compound & space group & system & method & remark & result \\
\hline
BiSbSe3 & R3m & 2D sheet, thickness of 2 layers & PBE+D3(BJ) & - & computed bandgap 0.4 eV \\
Ni3Ga & - & (111) slab, with a thickness of about 8 Å & r2SCAN & doubtful & work function Φ 4.8 eV \\